| Crystal | System | Theory | Remark | Mo-O separation at the saddle point for the dissociating bond [Å] | Absolute value of the transition-state imaginary frequency, frozen slab [cm⁻¹] | net QTAIM charge on the adsorbate in the transition state [e] | ZPE difference between transition state and initial state [eV] |
|---|---|---|---|---|---|---|---|
| MoO₂Cl₂(a) → MoOCl₂(a) + O(a) on the Mo(110) surface with a preadsorbed hydrogen density of 10.7 atoms/nm² | 1.12 nm² cell | rev-vdW-DF2 | the layer rearranges into a higher form than its reference, and a lower one may exist | 2.75 | 43 | -1.88 | -0.01 |